Relaxed structures from a DFT study of interstitial O near the interface of HfO2/SiO2 on Si(110)

They can include metastable forms and reference structures, such as a clean host or a free molecule. Learned potentials proposed many of the starting structures, and made any amorphous part.

A periodic cell (H8Hf68O261Si244), relaxed in HSE06:
581
Lattice="10.8885 11.549 0 -10.8885 11.549 0 -0.6497 0.8591 35.8661" pbc="T T T"
Si 2.396 5.841 0.201
Si 2.399 17.392 0.188
Si -2.875 6.001 0.278
Si 1.175 7.898 0.332
Si -4.185 7.975 0.276
Si 6.708 7.972 0.27
Si -8.345 9.857 0.254
Si 2.538 9.853 0.255
Si -2.867 17.551 0.288
Si 1.178 19.45 0.324
Si -2.992 10.036 0.355
Si 7.902 10.032 0.351
Si -4.12 15.513 0.37
Si 6.763 15.507 0.356
Si -4.391 11.931 0.538
Si 6.5 11.924 0.535
Si -2.783 13.596 0.538
Si 8.104 13.594 0.53
Si -8.297 13.679 0.482
Si 2.588 13.677 0.481
Si 1.108 3.931 0.566
Si -9.655 11.77 0.569
Si 1.23 11.768 0.568
Si 1.109 15.482 0.557
Si 3.929 5.958 2.097
Si 3.925 17.506 2.093
Si -5.589 7.904 2.195
Si 5.305 7.903 2.191
Si -7.005 9.795 2.23
Si 3.887 9.793 2.226
Si -1.555 5.975 2.272
Si -0.172 7.912 2.29
Si -1.563 9.849 2.279
Si -5.534 15.614 2.287
Si 5.352 15.613 2.278
Si -1.55 17.526 2.28
Si -0.166 19.462 2.288
Si -1.56 21.397 2.277
Si -1.454 2.092 2.432
Si 5.178 11.749 2.409
Si -5.712 11.75 2.411
Si -1.451 13.644 2.436
Si -6.956 13.724 2.389
Si 3.932 13.722 2.386
Si -0.124 0.166 2.458
Si -0.201 4.051 2.462
Si -0.126 11.715 2.458
Si -0.195 15.601 2.46
Si 2.588 5.984 4.121
Si 2.589 17.533 4.12
Si -2.884 5.993 4.208
Si -4.275 7.89 4.168
Si 1.186 7.888 4.212
Si 6.616 7.89 4.167
Si -8.324 9.791 4.203
Si -2.898 9.804 4.217
Si 2.565 9.79 4.199
Si 7.992 9.804 4.215
Si -4.251 11.731 4.248
Si 6.638 11.729 4.247
Si -4.228 15.619 4.236
Si 6.658 15.617 4.229
Si -2.882 17.543 4.212
Si 1.187 19.437 4.212
Si 1.204 4.087 4.316
Si -9.643 11.731 4.31
Si 1.246 11.73 4.308
Si -8.35 13.705 4.274
Si -2.908 13.665 4.268
Si 2.539 13.704 4.272
Si 7.979 13.664 4.265
Si 1.206 15.636 4.315
Si -1.532 5.985 6.136
Si 3.912 5.976 6.098
Si -5.612 7.888 6.101
Si 5.277 7.888 6.1
Si -6.956 9.811 6.129
Si -1.532 9.807 6.146
Si 3.932 9.81 6.127
Si 5.275 11.744 6.149
Si -5.606 15.61 6.138
Si 5.282 15.609 6.134
Si -1.531 17.534 6.14
Si 3.912 17.525 6.097
Si -1.532 21.356 6.146
Si -1.525 2.127 6.181
Si -0.171 4.065 6.224
Si -0.152 7.891 6.151
Si -5.613 11.746 6.15
Si -0.17 11.739 6.161
Si 10.717 11.739 6.162
Si -6.957 13.683 6.159
Si -1.524 13.675 6.183
Si 3.932 13.682 6.158
Si -0.169 15.614 6.224
Si -0.151 19.44 6.15
Si -2.904 5.982 8.039
Si -4.282 7.888 8.03
Si 6.606 7.888 8.03
Si -9.665 11.743 8.028
Si 1.225 11.743 8.028
Si -2.904 17.531 8.041
Si 1.206 4.05 8.141
Si 2.575 5.964 8.066
Si 1.226 7.902 8.059
Si -8.308 9.822 8.063
Si -2.917 9.807 8.062
Si 2.58 9.822 8.063
Si 7.971 9.807 8.062
Si -4.259 11.752 8.065
Si 6.629 11.751 8.065
Si -8.319 13.68 8.074
Si -2.892 13.678 8.107
Si 2.57 13.68 8.073
Si 7.996 13.678 8.105
Si -4.254 15.6 8.062
Si 1.207 15.598 8.142
Si 6.634 15.599 8.059
Si 2.575 17.513 8.066
Si 1.227 19.451 8.059
Si -1.477 5.997 9.899
Si -5.646 7.886 9.95
Si 5.243 7.886 9.95
Si -0.194 11.729 9.864
Si -1.477 17.546 9.901
Si -0.195 23.278 9.864
Si -1.488 2.123 10.011
Si 3.911 5.932 10.03
Si -0.141 7.917 9.963
Si -6.983 9.826 10.027
Si -1.539 9.817 9.969
Si 3.906 9.826 10.027
Si -5.627 11.753 9.974
Si 5.263 11.752 9.975
Si -7 13.686 10.021
Si -1.487 13.672 10.013
Si 3.889 13.686 10.021
Si -5.586 15.577 10.002
Si 5.302 15.577 10
Si 3.911 17.48 10.029
Si -0.141 19.466 9.962
Si -1.539 21.365 9.97
Si -0.165 4.071 10.068
Si -0.165 15.621 10.069
Si -9.771 11.732 11.748
Si 1.119 11.733 11.747
Si -2.805 6 11.786
Si -4.189 7.88 11.773
Si 6.699 7.88 11.774
Si -4.225 11.769 11.846
Si 6.664 11.769 11.847
Si -8.525 13.717 11.848
Si 2.364 13.718 11.847
Si -4.037 15.573 11.796
Si 6.851 15.574 11.794
Si -2.805 17.549 11.788
Si 1.238 7.866 11.872
Si -2.861 9.826 11.927
Si 8.029 9.825 11.929
Si 1.239 19.414 11.869
Si 2.54 5.939 11.983
Si -8.376 9.842 11.96
Si 2.513 9.842 11.961
Si -2.788 13.607 11.973
Si 8.1 13.608 11.972
Si 2.541 17.488 11.984
Si 1.025 4.069 12.121
Si 1.025 15.619 12.123
Si -5.518 15.652 13.519
Si 5.371 15.652 13.52
Si -5.741 11.982 13.596
Si 5.147 11.983 13.597
Si -7.053 13.894 13.592
Si 3.835 13.895 13.591
Si -5.509 8.009 13.671
Si 5.379 8.008 13.671
Si -6.799 9.921 13.731
Si 4.091 9.922 13.732
Si -0.141 11.714 13.691
Si -0.141 23.263 13.692
Si -1.615 5.994 13.789
Si 4.069 6.006 13.792
Si -0.088 7.783 13.775
Si -1.406 9.69 13.825
Si -1.614 17.543 13.791
Si 4.07 17.556 13.793
Si -0.085 19.331 13.773
Si -1.405 21.237 13.829
Si -1.676 1.899 14.1
Si -0.454 3.991 14.136
Si -1.676 13.448 14.101
Si -0.455 15.539 14.139
O -9.669 11.87 14.663
O 1.219 11.865 14.664
H -5.021 12.227 14.846
H 5.864 12.23 14.848
H -2.605 6.203 14.881
H -2.604 17.754 14.883
O -4.543 8.346 14.954
O 6.346 8.339 14.954
O -7.594 14.335 15.119
O 3.294 14.335 15.118
O 0.815 7.8 15.181
O -5.255 15.509 15.186
O 5.633 15.508 15.187
O 0.825 19.346 15.174
O 3.511 5.477 15.282
O -2.147 9.34 15.262
O 3.511 17.026 15.283
O -2.147 20.882 15.265
O -7.044 9.701 15.356
O 3.845 9.702 15.357
O -2.645 13.028 15.395
O 8.241 13.027 15.391
O 0.233 4.229 15.643
O 0.227 15.776 15.649
Si -6.777 15.584 15.836
Si 4.111 15.583 15.836
Si -3.62 9.238 15.925
Si 7.267 9.233 15.926
O -4.039 10.798 16.111
O 6.848 10.795 16.105
Si -9.641 11.533 16.229
Si 1.244 11.533 16.232
O 0.42 10.151 16.369
O 0.426 21.697 16.359
Si 0.909 8.621 16.558
Si -3.267 12.14 16.625
Si 7.619 12.136 16.62
Si 0.914 20.168 16.552
Si -7.455 9.903 16.882
Si 3.432 9.903 16.883
O -8.198 11.343 16.913
O 2.688 11.343 16.914
O -10.382 12.687 17.016
O 0.507 12.694 17.013
Si -0.142 4.499 17.181
O 2.404 8.675 17.173
Si -0.149 16.045 17.186
O 2.406 20.223 17.174
O -1.498 5.378 17.345
O -3.7 8.499 17.342
O 7.18 8.499 17.345
O -6.835 15.471 17.424
O 4.05 15.469 17.424
O -1.506 16.923 17.35
O -4.344 12.976 17.527
O 6.54 12.969 17.522
O -2.095 11.658 17.635
O 8.792 11.655 17.63
O -0.06 8.032 17.679
O -0.062 19.579 17.666
O -0.468 3.162 18.02
O 1.043 5.258 17.981
O -0.475 14.709 18.028
O 1.037 16.804 17.984
O -6.376 9.915 18.087
O 4.51 9.914 18.088
Si 0.484 1.931 18.396
Si 0.48 13.479 18.398
O -3.837 5.893 18.638
O -3.844 17.448 18.643
Si -2.249 5.756 18.701
Si -2.256 17.31 18.704
O -8.949 13.866 19.003
O 1.933 13.868 19.006
Si -4.365 13.364 19.109
Si 6.523 13.358 19.102
O -1.908 18.885 19.149
O -1.907 7.331 19.156
Hf -4.029 7.947 19.171
Si -0.409 8.005 19.233
Hf -4.037 19.499 19.176
Si -0.409 19.556 19.22
O -3.58 14.731 19.344
O 7.307 14.725 19.334
Hf -7.228 15.269 19.34
Hf 3.655 15.269 19.34
Hf -1.762 11.139 19.489
Hf 9.13 11.143 19.485
O -0.101 1.023 19.638
Si 1.242 5.541 19.584
Si -6.658 9.496 19.649
Si 4.226 9.491 19.648
O -0.101 12.564 19.637
Si 1.239 17.093 19.586
O -6.107 7.922 19.668
O 4.771 7.916 19.665
O 5.017 13.61 19.747
O 2.826 5.567 19.814
O -5.87 13.615 19.752
O 2.824 17.116 19.812
O -3.166 9.633 19.874
O 7.729 9.633 19.872
O 0.584 6.981 19.978
O -0.509 9.444 19.964
O -3.612 12.176 19.966
O 7.277 12.174 19.963
O 0.587 18.539 19.971
O -0.506 20.993 19.955
O -1.894 4.988 20.08
O -8.145 9.816 20.134
O 2.742 9.819 20.137
O -1.903 16.552 20.089
O 0.572 4.367 20.463
O 0.562 15.933 20.473
O -5.873 16.347 20.502
O 5.017 16.343 20.501
Hf -3.895 4.558 20.718
O -5.644 10.149 20.718
O 5.252 10.136 20.712
Hf -3.899 16.115 20.726
O -4.185 6.73 21.006
O -4.194 18.287 21.015
Hf -9.269 13.022 21.068
Hf 1.617 13.008 21.068
O -7.881 14.506 21.127
O 3.006 14.496 21.124
Hf 4.49 6.655 21.424
Hf 4.499 18.206 21.42
O -1.847 11.301 21.529
O 9.045 11.292 21.522
Hf -3.97 10.78 21.596
Hf 6.924 10.771 21.589
O -7.709 12.044 21.802
O 3.179 12.034 21.805
Hf -0.791 4.644 21.915
Hf -0.797 16.244 21.925
O 3.083 7.972 22.013
O -10.156 11.213 21.983
O 0.725 11.202 21.987
Hf -6.297 13.666 21.993
Hf 4.595 13.653 21.976
O 3.106 19.532 22.026
O -1.337 7.477 22.101
Hf -8.39 10.011 22.144
O -4.499 14.626 22.066
O 6.395 14.614 22.055
O -1.343 18.996 22.098
Hf -0.888 9.455 22.235
Hf 2.49 10 22.15
Hf -0.89 20.983 22.217
O -2.803 5.036 22.506
O -2.823 16.594 22.526
O -3.097 9.226 22.591
O -5.228 12.014 22.632
O 5.664 12.006 22.621
O -3.087 20.77 22.587
O -1.445 2.869 22.692
O -1.433 14.464 22.709
O 1.018 2.172 22.82
O 3.397 5.587 22.794
Hf -3.148 7.135 22.793
O 1.018 13.707 22.817
O 3.403 17.14 22.787
Hf -3.161 18.689 22.813
O 0.956 20.339 22.928
O 0.507 5.553 22.977
O 0.951 8.793 22.951
O 0.531 17.115 22.983
O -5.275 7.408 23.101
O 5.602 7.412 23.114
Hf -0.757 12.45 23.235
Hf 10.155 12.427 23.233
Hf 1.779 6.978 23.439
Hf 1.791 18.539 23.446
O 3.756 14.449 23.714
Hf 7.577 14.437 23.745
O -7.138 14.464 23.724
O -7.094 10.026 23.768
O 3.785 10.011 23.773
Hf -3.311 14.479 23.755
O -1.097 10.51 23.9
O 8.241 12.51 23.884
O -2.659 12.557 23.868
O -1.077 22.04 23.878
O 5.973 16.229 24.441
O -4.921 16.255 24.47
Hf -6.885 16.419 24.548
Hf 4.01 16.394 24.524
Hf -6.003 8.494 24.625
O -4.597 10.126 24.643
O 6.285 10.117 24.626
Hf -5.906 11.684 24.587
Hf 4.973 11.665 24.57
O -2.567 6.707 24.734
Hf 4.882 8.486 24.653
Hf 1.917 13.849 24.731
Hf -8.968 13.859 24.742
O 3.327 7.116 24.822
O -4.84 13.436 24.802
O 6.05 13.414 24.79
O -2.564 18.297 24.755
O 3.341 18.665 24.831
O -10.676 12.697 25.003
O 0.191 12.723 25.005
O 3.135 12.321 25.249
O 2.093 4.288 25.292
O 0.697 6.799 25.348
O -7.742 12.339 25.263
O 2.094 15.829 25.267
Hf -2.606 10.513 25.421
Hf 8.292 10.544 25.387
O 0.701 18.358 25.352
O -2.944 3.507 25.638
O -2.951 15.088 25.659
Hf -3.753 5.429 26
O -5.019 7.083 25.997
O -1.181 9.173 25.997
Hf -3.74 17.017 26.026
O -5.038 18.644 26.028
O -1.173 20.765 25.985
Hf -1.097 7.292 26.079
Hf -1.078 18.89 26.107
O -1.993 12.011 26.459
O 8.91 12.02 26.465
O -6.367 9.23 26.606
O 4.518 9.244 26.636
O 5.266 11.809 26.63
O 3.879 5.453 26.679
O -5.62 11.818 26.652
Hf -4.471 13.932 26.747
Hf 6.434 13.874 26.738
O 3.903 16.963 26.651
Hf 1.75 5.704 26.829
Hf 1.765 17.237 26.801
O -9.285 13.596 26.885
O 1.613 13.596 26.876
O 7.383 9.859 27.049
Hf -10.975 12.063 27.047
Hf -0.099 12.086 27.037
O -3.517 9.836 27.089
O -6.494 14.139 27.213
O 4.404 14.101 27.208
O -2.308 6.113 27.306
O -2.283 17.693 27.321
O -9.138 10.836 27.384
O 1.705 10.837 27.363
Hf 3.255 12.332 27.4
Hf -7.624 12.361 27.418
O 6.23 15.807 27.4
O -4.675 15.866 27.418
Hf -6.412 7.336 27.468
Hf 4.473 7.359 27.522
O 0.141 4.661 27.567
O 2.45 7.583 27.644
O 0.162 16.222 27.566
O 2.466 19.095 27.611
O -0.118 7.366 27.932
Hf -5.162 10.205 27.93
Hf 5.763 10.213 27.933
O -0.096 18.963 27.958
Hf 1.039 9.036 28.211
Hf 1.137 20.59 28.274
Hf 4.405 15.728 28.424
Hf -6.499 15.774 28.448
O -0.417 1.746 28.483
O 2.444 4.565 28.484
O -0.544 10.462 28.462
O 6.827 13.16 28.508
O -4.064 13.264 28.524
O -0.421 13.32 28.47
O 2.469 16.105 28.469
O -0.486 21.996 28.487
Hf 1.036 3.044 28.692
Hf 1.054 14.592 28.689
O 5.486 8.496 28.95
Hf -1.132 5.653 28.963
O -5.528 8.498 28.951
O -6.586 11.449 29.023
O 4.282 11.419 29.004
Hf -1.083 17.219 28.966
O 4.917 17.604 29.031
O -6.048 17.639 29.089
O -8.256 13.384 29.267
O 2.631 13.363 29.258
O -2.88 11.331 29.626
O -2.642 4.614 29.733
O 8.041 11.279 29.659
O -2.599 16.191 29.734
Si -1.429 10.651 29.817
Si -1.381 22.173 29.836
Si -3.585 12.749 29.963
Si 7.308 12.692 29.964
O 0.18 4.329 30.135
O 1.419 8.929 30.092
O 0.21 15.861 30.131
O 1.749 20.499 30.084
O -1.787 9.192 30.309
O 4.67 14.824 30.321
O -6.226 14.869 30.338
O -1.691 20.703 30.324
O -1.156 6.772 30.597
Hf -5.534 7.206 30.648
Hf -6.787 12.706 30.596
Hf 4.096 12.665 30.581
O 8.326 13.732 30.633
O -2.541 13.759 30.64
O -1.001 18.298 30.627
Hf 5.45 7.254 30.71
O 3.728 8.562 30.947
O -0.524 11.474 30.868
O 6.021 12.44 30.896
O -4.861 12.496 30.909
O -0.489 23.008 30.885
O -3.537 18.912 30.981
Si -2.73 3.732 31.073
O -3.675 7.507 31.092
Si -2.704 15.312 31.073
Si -2.121 7.904 31.194
Si -2.02 19.399 31.187
O -6.894 8.385 31.389
Si 2.151 8.493 31.454
Si 2.403 20.03 31.505
O 0.408 2.297 31.637
Si 0.037 3.878 31.701
O 0.409 13.847 31.656
Si 0.059 15.436 31.704
Si -5.693 15.619 31.728
Si 5.178 15.578 31.718
O 4.813 17.123 31.703
O -6.037 17.169 31.735
O 1.793 7.01 31.938
O 6.776 15.44 31.878
O -4.095 15.467 31.868
O 1.804 18.59 31.934
O 4.707 8.603 32.037
O -1.511 4.076 32.108
O -7.596 11.791 32.132
O 3.26 11.754 32.108
Si -11.122 12.429 32.133
Si -0.256 12.433 32.123
O -1.487 15.647 32.113
O 1.09 4.633 32.667
O -1.843 8.338 32.729
O 1.959 9.49 32.673
O 1.116 16.196 32.658
O -1.857 19.844 32.734
O 2.008 21.066 32.665
O 4.422 14.643 32.829
O -6.45 14.678 32.837
O 9.277 12.65 32.943
O -1.628 12.652 32.943
Si -8.605 11.031 33.14
Si 2.257 11.017 33.133
O -10.031 11.778 33.109
O 0.829 11.753 33.091
Si 1.273 6.157 33.207
Si 1.297 17.728 33.19
O -0.193 6.596 33.68
O -0.169 18.143 33.696
Si -1.308 7.676 34.078
Si -1.297 19.21 34.086
O 2.258 6.38 34.489
Si -1.927 12.696 34.52
Si 8.965 12.695 34.518
Si -6.526 14.621 34.463
Si 4.357 14.603 34.457
O 2.279 17.94 34.485
O -8.145 10.942 34.704
O 2.722 10.927 34.691
O -2.495 6.913 34.862
H -5.734 8.809 34.95
H 5.162 8.802 34.943
O -2.711 11.329 34.921
O 8.183 11.328 34.919
O -2.737 14.037 34.948
O 8.149 14.035 34.939
O -8.068 14.625 34.945
O 2.817 14.612 34.944
O -2.473 18.444 34.883
O -0.62 8.814 34.999
O 5.038 13.238 35.014
O -5.847 13.252 35.016
O -5.767 15.966 34.975
O 5.12 15.951 34.958
O -0.622 20.366 34.996
O -0.503 1.253 35.239
O -0.502 12.792 35.232
H -0.484 4.622 35.291
H -0.488 16.161 35.29
